Computed values

According to HSE06, AgY4Te in P21/m has a computed Eg of 0.00 eV. At the r2SCAN+rVV10 level, the (010) surface of ZnGa2GeN4 in Pmn21 shows a surface formation energy of 2.04 J/m². According to HSE06, Al2MgGeN4 in Pc has a magnetic moment of 0.00 μ_B/atom. At the G0W0@r2SCAN (with r2SCAN's spin-orbit coupling added) level, Sr2ZnSi2O7 in P-421m shows a computed G0W0+SOC direct band gap of 7.49 eV and a smallest vertical gap minus band gap by single-shot GW including spin-orbit effects of 0.41 eV. According to r2SCAN+U+rVV10, the VTi2O6(210) surface in P42/mnm (remark: may be polar) has a surface formation energy of 1.21 J/m². At the HSE06 level, breyite (calcium metasilicate) shows a computed Eg of 6.56 eV. At the r2SCAN+rVV10 level, Al2Sc4N in I4/mmm shows a volume per atom of 19.5 Å³ per atom. According to r2SCAN+rVV10, AgGaSeS in Cc has an E_form of -0.57 eV atom⁻¹. At the r²SCAN level, Ti2NbMo2 in R-3m (remark: 49% if the elements aren't told apart) shows an area fraction of the dominant facet family in the Wulff shape of 26 %. According to r²SCAN, the PtNi4U(100) surface in F-43m has a surface formation energy of 2.33 J/m². At the r²SCAN level, NiLa2Si in Amm2 shows a magnetic moment of 0.00 μ_B/atom. According to HSE06, LaTl3O6 in Ia-3 has a computed minimum direct band gap of 1.34 eV. According to r²SCAN, Ru3IrO8 in Immm has a magnetic moment of 0.04 μ_B/atom. According to r²SCAN, the InNi2La(001) surface in Pmma (remark: on (001), with the saddle 0.12 eV below the gas) has a r2SCAN H2O(g) dissociative chemisorption barrier of 0.00 eV. According to r2SCAN+rVV10, BaTeF6 in Fdd2 has a shear modulus of 20 GPa and a Young's modulus of elasticity of 50 GPa. According to HSE06, ZnSb2 in P43212 has an E_form of -0.11 eV atom⁻¹. According to HSE06, ZnYPO in P4/nmm has a computed minimum direct band gap of 2.04 eV and a bandgap calculated with spin–orbit coupling (SOC) of 2.01 eV. According to B3LYP, Zn15Be16SnSe32 in I-4 has a computed Eg of 2.28 eV. According to r²SCAN, TaSiAs in P4/nmm has a computed Eg of 0.00 eV. According to G0W0 with spin-orbit coupling, BiSb7(PO4)8 in Cm has a computed Eg of 5.69 eV. At the r²SCAN level, Al4Pt5Pd4 in I4/m shows a volume per atom of 14.6 Å³ per atom. According to PBEsol, Pt3Y4 in I-43d has a B0 of 91 GPa. According to r2SCAN+rVV10, Ga2Cu2SeS3 in C2 has a shear modulus of 37 GPa and a Young's modulus of elasticity of 97 GPa. According to G0W0@r2SCAN (with r2SCAN's spin-orbit coupling added), ZnMg2SeS2 in Cmc21 has a computed G0W0+SOC direct band gap of 4.50 eV and a smallest vertical gap minus band gap by single-shot GW including spin-orbit effects of 0.00 eV. At the r2SCAN+rVV10 level, Cs3Hg4 in Immm shows an E_form of -0.24 eV atom⁻¹. According to r2SCANh, La12Ag3InGe4S28 in P3 has a computed Eg of 1.20 eV. At the G0W0@HSE06 level, Bi2Ag4O5 in Pnna (start: HSE06) shows a min. Eg^dir (G0W0, HSE06 start) of 3.20 eV and a minimum direct gap minus fundamental gap (G0W0 on HSE06) of 0.07 eV. According to r2SCAN+rVV10, the (10-12) surface of ScRu2 in P63/mmc has a workfunction of 3.98 eV. According to r²SCAN, Sr5Cd3 in I4/mcm has a magnetic moment of 0.00 μ_B/atom. At the r²SCAN level, the Ga4NiTm(112) surface in Cmcm (remark: on (112), with the saddle 0.54 eV below the gas) shows a r2SCAN H2S(g) dissociative chemisorption barrier of 0.00 eV. At the r²SCAN level, the (100) surface of YAgTe2 in P-421m shows a surface formation energy of 0.45 J/m². According to vdW-DF-cx, rhombohedral bismuth telluride has a mass density of 7.84 g/cm3 and an energy relative to competing phases of -54 meV atom⁻¹. Experimentally, Bi2Te3 (R-3m) has a density of 7.5 g/cm³ (solid at its melting point).